Computed values

| crystal | space group | functional | N(E) within ~0.2 eV of E_F [states/eV per atom] |
|---|---|---|---|
| InPd3Au2 | P-6m2 | r2SCAN+SOC | 1.128 |